r2SCAN predicts that the Lomer dislocation in AsB in F-43m, No. 216 (Burgers vector 1/2⟨110⟩, line along ⟨110⟩, glide plane (001), core structure: 5/7 ring, dipole array with cores 16 Å apart) (remark: not checked against measurements; the crystal between the cell's cores is strongly sheared) has a shortest B-As bond (at the B core) of 1.97 Å, a longest B-As bond (at the B core) of 2.32 Å and a B-B bond length (at the B core) of 1.78 Å.